Calculated properties

We ran r2SCAN on Sr3Ir2Ge3 (space group Cmcm) and found that its atomic volume is 23.9 A^3/atom.